According to SevenNet-0 (machine-learned potential), Ni<sub>3</sub>Al<sub>2</sub>Si [P4/mmm, no. 123] (remark: without LO-TO splitting) has a maximum zone-center phonon frequency (no LO-TO splitting) of 313 cm^-1.